According to HSE06 on r²SCAN geometries, Ca on Ga's site at the threading mixed (a+c) dislocation in GaN in P63mc (Burgers vector 1/3⟨11-23⟩, line along [0001], glide plane (1-100), lowest core structure found, one defect per 10.4 Å of line) (remark: the same calculation in r2SCAN missed its lab check in Si; may not be converged with the cell's size; the clean core glided as it trapped holes) has an E$_{b}$ to the dislocation (E$_{b}$ > 0 attractive), E$_{F}$ − E$_{VBM}$ = 1 eV of 3.03 eV and an E$_{b}$ to the dislocation (E$_{b}$ > 0 attractive), E$_{F}$ − E$_{VBM}$ = 2.79 eV of 2.53 eV.
At the r²SCAN with a full core hole level, an O atom (neighbours Ga at 1.84 Å (which has 4 O), In at 2.08 Å (5 O), In at 2.18 Å (5 O)) in amorphous InGaZnO4 of low density (5.24 g/cm³) (defect-free, quenched sample 6, 1 eV broadening, energy scale calibrated to ZnO's measured peak) (remark: such values missed their lab check; a learned potential made the glass) shows an O K-edge absorption onset at a cross section of 0.25 Mb of 531.98 eV, an E$_{centroid}$ (O K-edge XAS, 528–548 eV) of 538.27 eV, an O K-edge NEXAFS peak position (1st of 3) of 533.7 eV, an O K-edge XAS peak position (peak 2 of 3) of 536.3 eV and an O K-edge XANES peak position (peak 3 of 3) of 546.5 eV.